Calculations on Zn₂NiPd in P4/mmm, no. 123 (-1.6% uniaxial strain parallel to [110]) with PBEsol yield a N(E) within ~0.2 eV of EF of 0.498 states/eV per atom and a mean magnitude of the group velocity on the Fermi surface of 5.251 10⁵ m/s.